First-principles data

DFT (r2SCAN) run on AlMo4Se4Te4 (F-43m) finished: electron effective mass for density of states calculations = 5.3 m0, 300 K effective density of conduction-band states NC = 3.1e+20 cm^-3, energy separation to the next conduction band of the same spin = 0.84 eV, E_CBM(opposite spin) − E_CBM = 0.82 eV, hole eff. mass = 5.6 m0, m*_DOS,h = 6.0 m0
DFT (r2SCAN) run on La2Pt (Cmc2_1) finished: N(EF) with SOC = 1.02 per eV per atom, atomization energy per atom with SOC = 5.15 eV per atom
r2SCAN+rVV10 run on Ba2S3SeTi (Immm) finished: K0 = 61 GPa
DFT (r2SCAN) run on Al2CuIr2Ti2V (P-4m2) finished: volume-normalized absorption cross section of a small nanosphere in water (400–700 nm) = 8.7 μm²/μm³, volume-normalized absorption cross section of a small nanosphere in water (700–1350 nm) = 3.3 μm²/μm³
r2SCAN shifted to the HSE06 gap run on Mn2Na2Se6Ti (C2/m) finished: calculated absorption onset relative to the band gap = 0.14 eV, direct-transition absorption onset at α = 10 × 10⁴ cm⁻¹ = 0.81 eV, 589 nm absorption coefficient due to k-conserving transitions = 24 per μm, photovoltaic efficiency limit of a 0.5 μm film from direct optical transitions = 18.4 %
r2SCAN+U run on CaFeLaO6Ti (Pc) finished: average QTAIM atomic volume of Ca = 11.6 Å^3, average QTAIM atomic volume of La = 17.1 Å^3, average QTAIM atomic volume of Fe = 7.4 Å^3, average QTAIM atomic volume of Ti = 6.7 Å^3, average QTAIM atomic volume of O = 12.5 Å^3
DFT (r2SCAN) run on CeCuOSe (P4/nmm) finished: E_hull = 45 meV atom⁻¹, cohesive energy Ec = 5.48 eV per atom, density ρ = 7.00 g/cm^3
DFT (r2SCAN) run on beta-AlB4Lu finished: stiffness coefficient c44 = 110 GPa, stiffness coefficient c55 = 97.3 GPa, stiffness coefficient c66 = 229 GPa
DFT (r2SCAN) run on AlBa2CaSi2 (Ibam) finished: mean Bader charge on barium atoms = 1.02 e, mean Bader charge on calcium atoms = 1.26 e, mean Bader charge on aluminum atoms = 1.36 e, mean Bader charge on silicon atoms = -2.33 e
DFT (r2SCAN) run on Pr3Ag4Sn4 (Immm) finished: EFG tensor eigenvalue Vzz for Ag = -3.07 ×10²¹ V/m², EFG asymmetry parameter η at the Ag site = 0.39
DFT (r2SCAN) run on SrBr2·H2O (Pnma) finished: dE_g/dP = 140 meV/GPa, calculated volumetric deformation potential of the energy gap = -4.03 eV, calculated slope of the minimum direct gap vs. ln(V/V0) = -4.03 eV, inverse volume compressibility = 28.8 GPa
r2SCAN+rVV10 run on Ac3HfK3S8 (R-3m) finished: E_hull = 55 meV atom⁻¹, cohesive energy Ec = 5.13 eV per atom, density ρ = 4.43 g/cm^3, formation energy E_f calculated with spin–orbit coupling (SOC) = -2.086 eV per atom